| Compound | Space group | Functional | Result |
|---|---|---|---|
| monoclinic Na2Cu2TeO6 | No. 12 | r2SCAN meta-GGA | magnetic moment per atom 0.0 μ_B/atom |
| tetragonal B7N6P | No. 119 | PET-OMAD-S (machine-learned potential) | elastic stiffness constant C44 383.7 GPa |